Simulation summary

Formula  Case  Functional  Result
gas-phase ligand exchange Cu(dmap)2 + Al(CH3)3 → Cu(dmap)(CH3) + Al(dmap)(CH3)2  dmap: 1-dimethylamino-2-propoxide  ωB97X-D3(BJ)  activation entropy at 298 K and 1 bar relative to the separated reactants on the doublet surface -221.6 J/(mol K); zero-point vibrational energy contribution to the enthalpy of activation from separated reactants along the doublet path 11.9 kJ mol⁻¹
gas-phase ligand-exchange reaction GaH₂(C₂H₅) + SiH₄ → GaH₃ + SiH₃CH₂CH₃  -  ωB97X-D3(BJ)  S(TS) − S(separated reactants) at 298 K and 1 bar on the singlet spin surface -157.0 J/(mol K); zero-point energy of the singlet transition state relative to the separated reactants 12.2 kJ mol⁻¹
the gas-phase abstraction Cu(P(CH3)3)(acac) + Cl → Cu(P(CH2)(CH3)2)(acac) + HCl  acac: acetylacetonate  ωB97X-D3(BJ)  activation entropy at 298 K and 1 bar relative to the separated reactants on the doublet surface -125.3 J/(mol K); zero-point vibrational energy contribution to the enthalpy of activation from separated reactants along the doublet path -17.2 kJ mol⁻¹
gas-phase reaction of Rh(CH₂CHCH₂)(CO) with CH₃OH giving the oxidative-addition product RhH(CH₂CHCH₂)(CH₃O)(CO)  -  ωB97X-D3(BJ)  S(TS) − S(separated reactants) at 298 K and 1 bar on the singlet spin surface -171.6 J/(mol K); zero-point energy of the singlet transition state relative to the separated reactants -6.4 kJ mol⁻¹